At the B1WC level, monoclinic SnSrSe2 (space group #8) shows a calculated band-gap energy of 1.1 eV.
At the r²SCAN level, orthorhombic PbH3Br (space group #36) (at 2.5 GPa) shows a calculated band-gap energy of 3.3 eV.